First-principles data

PbTe (#225), (111) cleavage, cleaved between atomic layers 1.89 Å apart, one surface Te-terminated and the other Pb-terminated | PBEsol on rescaled r²SCAN geometries (remark: not checked against measurements; may be of another magnetic state) | rigid-block cohesive strength estimated at the separation of maximum traction in r2SCAN: 9.96 GPa
VC (#225), (110) cleavage, cleaved between atomic layers 1.47 Å apart, each surface terminated by both V and C | PBEsol on rescaled r²SCAN geometries (remark: not checked against measurements; may be of another magnetic state) | rigid-block cohesive strength estimated at the separation of maximum traction in r2SCAN: 55.7 GPa